Computed values

Within SG4, a (100)-cut slab of PdCu₃ (roughly 7 Å in thickness, outermost Cu sites occupied by Li) is found to have a density of states within about 0.2 eV of the Fermi level of 0.403 states/eV per atom. Within HISS, Mo₂V₂S₅Te₃ (P3m1, trigonal) is found to have a largest spin moment on one atom of 1.408 μB. Pb substituting for Mo (site 4 of 4) in W5Mo7 (P2/m) (1 in 14) was studied in r²SCAN, where its lattice constant a equals 5.510 Å, its lattice constant b equals 4.485 Å, its lattice constant c equals 7.781 Å, its mean distance from the doped site to its 8 nearest neighbours equals 2.833 Å and its change in volume per atom equals 1.706 %. HfZrIr₂W₂ (Imm2, orthorhombic) was studied in optB88-vdW, where its formation energy equals -0.50 eV per atom. Within AM05, a (10-10)-oriented surface of BaLa₃ (R-3m, rhombohedral) (10.8 Å thick film) is found to have a work function of 1.49 eV. Within HSE06, P substituting for Se in Cs₂Cd₂OSe₂ (C2/m, monoclinic) (1 out of 8) is found to have a calculated widest gap near the Fermi level of 1.133 eV, a calculated gap between filled and empty levels of 0.946 eV, a net spin moment of the cell of 1 μB and a largest spin moment on one atom of 0.461 μB. A two-dimensional structure of Pt₂S₃Se (C2/m, monoclinic) (1 layer thick) was studied in rev-vdW-DF2, where its ionization energy equals 6.26 eV. A (100)-oriented surface of Sc₄TiN₄ (I4/m, tetragonal) (13.9 Å thick film) was studied in PET-OMat-S (machine-learned potential), where its surface energy equals 1.70 J/m². Within HSE06, a (001)-oriented surface of MoSi2-type OsAl₂ (16.6 Å thick film) is found to have a calculated band gap of 0.00 eV. Zr₂Se₃Te (Cc, monoclinic) was studied in LDA (remark: doubtful: it includes the strain energy of another functional's geometry), where its formation energy equals -1.25 eV per atom. Within r²SCAN, Cl substituting for S in CuBSSe (Cc, monoclinic) (1 out of 10) is found to have a calculated widest gap near the Fermi level of 0.842 eV and a calculated gap between filled and empty levels of 0.481 eV. S substituting for Se in LaPd4Se2 (P42/mnm) (1 in 8) was studied in PBEsol, where its density of states within about 0.4 eV of the Fermi level equals 0.490 states/eV per atom. Within SOGGA, Ca₃ZrTa₃N₈ (R-3m, rhombohedral) is found to have a density of states within about 0.4 eV of the Fermi level of 0.147 states/eV per atom. Within r2SCAN+rVV10, CaRu₆P₄ (P-6m2, hexagonal) is found to have a density of states within about 0.4 eV of the Fermi level of 0.521 states/eV per atom. Within vdW-DF3-opt1, a (010)-oriented surface of SrCF (C2/m, monoclinic) (10.2 Å thick film) is found to have an ionization energy of 4.70 eV. Within rVV10, ScAuAl (P-62c, hexagonal) is found to have a density of states within about 0.4 eV of the Fermi level of 0.471 states/eV per atom. Within PBEsol, a (110)-oriented surface of ScAuCuGa (F-43m, cubic) (8.9 Å thick film) is found to have a surface energy of 1.33 J/m². Within r2SCAN+D3(BJ), Ca₄H₂F₂Br₃Cl (Fmm2, orthorhombic) is found to have a density of 3.477 g/cm³, a mean distance to the nearest neighbour of 2.537 Å, a lattice constant a of 7.652 Å, a lattice constant b of 7.661 Å, a lattice constant c of 15.49 Å and a mean distance from Br to its 8 nearest neighbours of 3.136 Å. Within HSE06+D3, Sr₂CaI₆ (C2/m, monoclinic) is found to have a calculated smallest direct gap of 4.892 eV. Within r²SCAN, Mg2SeTe (P3m1) is found to have a volume of 29.9 Å³ per atom. The (100) surface of Ti5Si (Cmmm) (7.8 Å film) was studied in BEEF-vdW, where its work function equals 4.01 eV. Within HLE16, As substituting for S in SrCuSF (P4/nmm) (1 in 8) (remark: doubtful) is found to have a net spin moment of the cell of 0.348 μB and a largest spin moment on one atom of 0.082 μB. MgTiOs₂ (Cmmm, orthorhombic) was studied in MS0, where its calculated band gap equals 0.00 eV. Ga substituting for Ir in A15 Nb₃Ir (doped with 25% gallium) was studied in PBEsol+DMFT, where its largest lasting moment of a d shell in the paramagnet equals 0.106 μB and its largest instantaneous moment of a d shell equals 1.729 μB.